Q: What does LDA (SIESTA, on a learned potential's structure, single-ζ) give for a Σ3 coincidence site lattice (CSL) boundary on the (112) plane of Mo?
A: The specific resistance is 0.5863 fΩ m².

Task: estimate the LDA (SIESTA, on a learned potential's structure, single-ζ) result for a Σ3(112) grain boundary in Ir with S in hole 1.
Answer: specific resistance 0.5914 fΩ m²

Q: What does r²SCAN (CP2K, on a learned potential's structure) give for a Σ3 (110) twist boundary in molybdenum with interstitial carbon at position 1 and interstitial sulfur at position 3?
A: The specific resistance is 1.306 fΩ m².

Task: estimate the LDA (SIESTA, unrelaxed, minimal basis) result for a Σ5(310) grain boundary in Cu.
Answer: specific resistance 0.1159 fΩ m²

Q: What does r²SCAN (our DFT code, on a learned potential's structure) give for Cu Σ9(221) GB + C_i (site 3, 2× cell)?
A: The specific resistance is 0.3615 fΩ m².

Task: estimate the LDA (CP2K, unrelaxed, minimal basis) result for the S-substituted (213̄0) grain boundary of Ru (small-volume site).
Answer: specific resistance 0.6634 fΩ m²

Task: estimate the r²SCAN (our DFT code, on a learned potential's structure) result for the Σ5(310) grain boundary of W doped interstitially with B at site 1.
Answer: specific resistance 2.241 fΩ m²

Task: estimate the LDA (SIESTA, unrelaxed, minimal basis) result for a Ru (101̄3) grain boundary with C at interstitial sites 1 and 3 and O at interstitial site 2.
Answer: specific resistance 0.5492 fΩ m²

Task: estimate the LDA (SIESTA, on a learned potential's structure, single-ζ) result for a Σ = 9 (221) CSL boundary in copper with the atom at the expanded site replaced by sulfur.
Answer: specific resistance 0.7509 fΩ m²

Task: estimate the LDA (SIESTA, on a learned potential's structure, single-ζ) result for a (10-11) grain boundary in Ru with O in hole 2 and O for its tight atom, in a 2-fold cell.
Answer: specific resistance 0.6759 fΩ m²

Q: What does LDA (SIESTA, on a learned potential's structure, single-ζ) give for the Cu Σ5(310) GB with interstitial C (site 2) and substitutional S (large-volume site)?
A: The specific resistance is 0.9588 fΩ m².

Task: estimate the LDA (SIESTA, unrelaxed, minimal basis) result for a (101̄5) grain boundary in Ru with a vacancy at the expanded site.
Answer: specific resistance 0.5276 fΩ m²